DFT results

CuCdScO3 (space group P3m1) by MACE-MPA-0 (machine-learned potential) → volume 12.6 Å³ per atom
tetragonal CoFe2Ni2 (space group I4mm, #107), uniaxial strain ε = -1.2% along [001] by GGA-PBEsol → volume 10.6 Å³ per atom